Calculated properties

crystal & space group & case & functional & remark & result \\
\hline
alpha-Ge & - & B_Ge–N_Ge, net magnetization 2 μB (q = -2), 1 μB (q = -3) & r2SCAN meta-GGA & one charge is never the lowest (negative U); the spin is unsure; a lower electronic state was found; it has rearranged away from the named sites; the pair isn't bound at some charges; one charge would lose its carrier to a band; from an extrapolated curve; such barriers missed their lab check, and real ones can be far lower & Marcus activation energy for electron capture by the defect in charge state -2 0.02 eV; ΔE_b for hole capture, q = -3 (classical, from potential energy curves along the configuration coordinate) 0.94 eV; hole capture barrier from Marcus theory (initial charge state -3) 0.52 eV \\
V_O at the 180° (010) DW in polar o-phase HfO2 (Pca2_1) & - & with the tetragonal pattern reversed and the polar layers in register, which is locally Pbca, at -2% biaxial strain across the polar axis, charge +2, defect at (0.25, 0.75, 0.25) of the non-polar parent's cell, 3-fold O site, one defect per 52 Å² of wall, wall moving with oxygen crossing the cation plane & HSE06 on r2SCAN+rVV10 geometries & not checked against measurements & barrier to domain-wall motion in the defect-free reference, same wall area 0.831 eV \\
Ni2Al3 intermetallic & P-3m1, No. 164 & V_Al–N complex, most stable inequivalent Al site, 4 Al neighbours around N, a single Ni moved off its own site onto an Al site, including the vacancy formation energy, N supplied by NH3 with H2 as by-product, Al removed to elemental Al & PBEsol on rescaled r2SCAN geometries & not checked against measurements & solution energy E_sol excluding zero-point energy 3.91 eV; E_sol incl. r2SCAN ZPE 3.50 eV \\
gaseous SiH3(SMe) & - & name: (methanethiolato)silane & binary-encounter-Bethe (BEB) theory on G0W0 levels//ωB97X-D3(BJ) & not checked against measurements & total electron ionization cross section at 70 eV 11.7 Å²; total electron ionization cross section at 100 eV 10.9 Å²; total electron ionization cross section at 200 eV 8.19 Å²; total electron ionization cross section at 500 eV 4.58 Å²; total electron ionization cross section at 1000 eV 2.72 Å² \\
AlN, layered hexagonal, buckling suppressed by constraint, cation-site dopants Ga (8.33%) and La (8.33%) & - & zero stress, one Al40Ga4La4N48 special quasirandom structure (SQS) & HSE06 on r2SCAN+rVV10 geometries & not checked against measurements & total energy difference with respect to the wurtzite phase 296.5 meV per formula unit \\
Si40O40N18C10H14 model of amorphous SiOCN with 11 at.% hydrogen & - & reaction Si-O + CH3OH → Si-OCH3 + H-O of one molecule with one Si-O bond, once the molecule has reacted with one 1.63 Å bond between the attacked Si (bonded to 4 O) and the leaving O (bonded to 2 Si, bond angle 156°), selected for its low transition state & r2SCAN+rVV10 & the glass is a bond-switching model & net charge on the attacked Si by Bader partitioning 3.24 e; Bader charge on the leaving O atom -1.50 e; net Bader charge on the reacting molecule's O -1.39 e; Bader charge of the transferred hydrogen 0.68 e \\
amorphous ternary oxide containing indium and zinc in a mole ratio of 1 to 5 & - & Zn atom (neighbours O at 1.87, 1.92, 1.99 and 2.43 Å; nearest metal Zn at 2.60 Å; 2.4 Å from the defect) at interstitial H (charge +1; as a hydroxyl; nearest metals Zn at 2.4 Å, Zn at 2.4 Å, Zn at 2.5 Å, In at 2.7 Å and Zn at 2.7 Å) & LAK on r2SCAN geometries & such values missed their lab check; a learned potential made the glass & ⁶⁷Zn quadrupole coupling constant (C_Q) 45.5 MHz; quadrupolar asymmetry 0.30 \\
rock-salt CaO supercell with 2 of its 16 Ca atoms replaced by Zn & - & one quasi-random cell, stress-free, space group Fmm2, pseudocubic axes a ≤ b ≤ c, single domain at 0 K and fixed strain & r2SCAN+rVV10 with PBEsol's Born charges and ε∞ & this method missed its lab check; functionals disagree on whether it's polar & lowest principal static dielectric constant 24.0; intermediate principal component of the diagonalized static dielectric tensor 28.1; largest principal static dielectric constant 58.0 \\
the gas-phase dissociative electron attachment e⁻ + NiCl2(SMe2) → NiCl(SMe2) + Cl⁻ & - & - & CCSD(T)//ωB97X-D3(BJ) & not checked against measurements & thermochemical threshold at 0 K -0.46 eV \\
hydroxylated α-Al2O3(1-102), with 4.1 terminal OH and 4.1 bridging OH per nm² & - & surface Al atom (bonded to 5 O, and to C of the adsorbate; 1.4 Å below the adsorbate-free surface's top heavy atom) beside reacted AlMe3 (split into C2H6Al (on Al and O) and CH3 (on Al)), coverage 0.82 per nm² & r2SCAN ΔSCF on r2SCAN+rVV10 geometries & its lab check passed, but had no case like this; its calibration, in a metal, may not carry over; other products may be lower & Al 2p3/2 core-level binding energy (CLBE, from the surface's pre-adsorption vacuum level, aligned to one measured peak) 78.69 eV \\
elementary step CH3CH2OH* → CH3CH2O* + H* on Rh(111) precovered with 1.9 cyclopentadienyl groups per nm² & - & A = 1.57 nm² & RPBE//rev-vdW-DF2 & it binds differently on the clean surface; the clean surface's cell may differ in width & ΔE_a,app (covered − clean), with gas-phase reference states 0.08 eV \\
H-terminated Si(110) (apart from the reaction site) & - & band of the Si-H stretch of SiH bonded to Ge and two Si (one mode per cell) beside the reacting site before the step SiH2Cl2(g) → SiH2Cl* + Cl* (at two bonded surface atoms (bare Ge and bare Ge)), simulation cell of 1.3 nm² & r2SCAN+rVV10 & - & harmonic vibrational wavenumber ν̃ 2129 cm-1; anharmonic wavenumber estimated from a Morse potential 2048 cm-1; ω_harm (D in place of H) 1531 cm-1 \\